First-principles data

Task: estimate the r²SCAN result for Ag6Zn6Ga (space group P6/mmm).
Answer: Ag 4d orbital occupancy per atom 9.9, centre of gravity of the occupied Ag 4d states with respect to the Fermi energy -5.12 eV, Zn 3d orbital occupancy per atom 10, centre of gravity of the occupied Zn 3d states with respect to the Fermi energy -7.84 eV, Ga 4s orbital occupancy per atom 1.7 and centre of gravity of the occupied Ga 4s states with respect to the Fermi energy -5.33 eV

Task: estimate the r2SCAN+rVV10 result for Na2CeMgSe4 (space group P2/m).
Answer: calculated lowest direct bandgap 1.05 eV

Q: What does r2SCAN+rVV10 give for BaAgZnBi2 (space group I-4m2)?
A: The bare Drude plasma energy is 3.72 eV, the lowest bare plasma energy over all polarisations is 3.14 eV, the lowest plasmon energy is 10.32 eV, the α_s (opaque sample) is 52 %, the visible light transmittance of a 10 nm film is 31 % and the hyperbolic bandwidth is 0.00 eV.

Q: What does r2SCAN+rVV10 give for Sr3AuSn3Bi2 (space group P-62m)?
A: The absorption cross section per particle volume (C_abs/V) for a small sphere immersed in water, 400 to 700 nm is 15 μm²/μm³ and the absorption cross section per particle volume (C_abs/V) for a small sphere immersed in water, 700 to 1350 nm is 8.7 μm²/μm³.